1. Th2SbN2 (space group I4/mmm): RPBE (remark: −0.26 eV on another face) adsorption energy of O by RPBE -0.628 eV